Computed values

c-Si (Fd-3m) at a substitutional Bi doping level of 9.2×10²⁰ cm⁻³ (atomic fraction 1.85%), periodic array of neutral dopants, at the undoped r2SCAN lattice, no spin-orbit coupling by r2SCAN (remark: the same calculation in HSE06 missed its lab check) → optical effective mass for the same electron doping modeled by a rigid Fermi-level shift in the undoped host 0.363 m_0, bare plasma energy for the same number of electrons in the rigid bands of the undoped host 1.87 eV
chlorine-doped 2H-MoSe₂ (P63/mmc) at a doping concentration of 2.0×10²¹ cm⁻³ (6.25% of Se sites), bulk layered crystal, periodic array of neutral dopants, at the undoped r2SCAN+rVV10 lattice, no spin-orbit coupling by r2SCAN on r2SCAN+rVV10 geometries (remark: the same calculation in HSE06 missed its lab check) → optical effective mass for the same electron doping modeled by a rigid Fermi-level shift in the undoped host 0.781 m_0, bare plasma energy for the same number of electrons in the rigid bands of the undoped host 1.89 eV
Si₃Ge (P-4m2) doped with arsenic to 7.5×10²⁰ cm⁻³ (6.25% of the germanium sites), ordered alloy, periodic array of neutral dopants, at the undoped r2SCAN lattice, no spin-orbit coupling by HSE06 on r2SCAN geometries (remark: this method missed its lab check) → optical effective mass for the same electron doping modeled by a rigid Fermi-level shift in the undoped host 0.433 m_0, bare plasma energy for the same number of electrons in the rigid bands of the undoped host 1.55 eV
B-substituted Si₃Ge (P-4m2, 12.5% of the Ge sublattice, dopant concentration 1.5×10²¹ cm⁻³), ordered alloy, periodic array of neutral dopants, at the undoped r2SCAN lattice, no spin-orbit coupling by LAK on r2SCAN geometries (remark: the same calculation in HSE06 missed its lab check) → rigid-band optical mass of the undoped host at the same hole density 0.389 m_0, unscreened plasmon energy of the undoped host at matched hole density in the rigid-band approximation (RBA) 2.31 eV
SiGe (F-43m) with Al on 0.926% of the Si sites (2.2×10²⁰ cm⁻³), ordered alloy, periodic array of neutral dopants, at the undoped r2SCAN lattice, no spin-orbit coupling by LAK on r2SCAN geometries (remark: the same calculation in HSE06 missed its lab check) → rigid-band optical mass of the undoped host at the same hole density 0.304 m_0, unscreened plasmon energy of the undoped host at matched hole density in the rigid-band approximation (RBA) 0.991 eV
Si3Ge (P-4m2) with As on 12.5% of the Ge sites (1.5×10²¹ cm⁻³), ordered alloy, periodic array of neutral dopants, at the undoped r2SCAN lattice, no spin-orbit coupling by r2SCAN (remark: the same calculation in HSE06 missed its lab check; the sampled k-points may miss some valleys) → optical effective mass of the undoped host with the same number of electrons added in a jellium background 0.461 m_0, unscreened plasma frequency of the undoped host with the same number of electrons in a jellium background 2.12 eV
B-substituted Si₃Ge (P-4m2, 4.17% of the Si sublattice, dopant concentration 1.5×10²¹ cm⁻³), ordered alloy, periodic array of neutral dopants, site beside 4 Si, at the undoped r2SCAN lattice, site symmetry -42m, no spin-orbit coupling by LAK on r2SCAN geometries (remark: the same calculation in HSE06 missed its lab check; another form is close in energy, and other methods may prefer it) → rigid-band optical mass of the undoped host at the same hole density 0.389 m_0, unscreened plasmon energy of the undoped host at matched hole density in the rigid-band approximation (RBA) 2.31 eV
SiGe (F-43m) with Al replacing 3.7% of the Si atoms (8.7×10²⁰ cm⁻³), ordered alloy, periodic array of neutral dopants, at the undoped r2SCAN lattice, no spin-orbit coupling by HSE06 on r2SCAN geometries (remark: this method missed its lab check) → rigid-band optical mass of the undoped host at the same hole density 0.329 m_0, unscreened plasmon energy of the undoped host at matched hole density in the rigid-band approximation (RBA) 1.91 eV
P-doped Si₃Ge (P-4m2) with 12.5% of the Ge sites substituted (1.5×10²¹ cm⁻³), ordered alloy, periodic array of neutral dopants, at the undoped r2SCAN lattice, no spin-orbit coupling by r2SCAN (remark: the same calculation in HSE06 missed its lab check; the sampled k-points may miss some valleys) → optical effective mass of the undoped host with the same number of electrons added in a jellium background 0.461 m_0, unscreened plasma frequency of the undoped host with the same number of electrons in a jellium background 2.12 eV
2H-phase WS₂ (P63/mmc) with 12.5% substitution of V for W (dopant density 2.3×10²¹ cm⁻³), bulk layered crystal, periodic array of neutral dopants, at the undoped r2SCAN+rVV10 lattice, no spin-orbit coupling by HSE06 on r2SCAN+rVV10 geometries (remark: this method missed its lab check) → rigid-band optical mass of the undoped host at the same hole density 0.779 m_0, unscreened plasmon energy of the undoped host at matched hole density in the rigid-band approximation (RBA) 2.02 eV
phosphorus-doped 4H-SiC (P6_3mc) containing 1.0×10²¹ cm⁻³ of substitutional P_C (2.08% of that sublattice), periodic array of neutral dopants, site beside 4 Si (hexagonal), at the undoped r2SCAN lattice, site symmetry 3m, no spin-orbit coupling by LAK on r2SCAN geometries (remark: the same calculation in HSE06 missed its lab check; another form is close in energy, and other methods may prefer it) → optical effective mass for the same electron doping modeled by a rigid Fermi-level shift in the undoped host 0.443 m_0, bare plasma energy for the same number of electrons in the rigid bands of the undoped host 1.77 eV